Q: What does HSE06 give for a substitutional Ba impurity at the Hf site next to an O monovacancy in monoclinic HfO2 (charge -1, spin 1/2, on the O site with 3 Hf at a mean 2.08 Å, about C1 symmetry, nucleus: O with 4 Hf at 2.14 to 2.29 Å, 2.14 Å from the atom with the most spin)?
A: The l = 1 component of the spin population in the atom's PAW sphere is 0.010 electrons.

Q: What does HSE06 give for a substitutional Ti impurity at the Zr site next to the O self-interstitial in monoclinic ZrO2 [P21/c] (charge -1, spin 1/2, about C1 symmetry, nucleus: O with 2 O at 2.04 to 2.34 Å and 3 Zr at 2.13 to 2.32 Å, part of the defect and with the most spin) (remark: this charge is never the stable one)?
A: The l = 1 component of the spin population in the atom's PAW sphere is 0.508 electrons.

Q: What does HSE06 give for a substitutional N impurity at the O site next to a substitutional Y impurity at the Al site in sapphire (Al2O3) (charge 0, spin 1/2, about C1 symmetry, nucleus: N with 3 Al at 1.88 to 1.99 Å and 1 Y at 2.31 Å, part of the defect and with the most spin)?
A: The l = 1 component of the spin population in the atom's PAW sphere is 0.533 electrons.

Q: What does HSE06 give for interstitial N next to interstitial N in wurtzite AlN [P63mc] (charge -1, spin 1/2, about C1 symmetry, nucleus: N with 4 Al at 1.82 to 1.95 Å, 2.39 Å from the atom with the most spin)?
A: The l = 1 component of the spin population in the atom's PAW sphere is 0.035 electrons.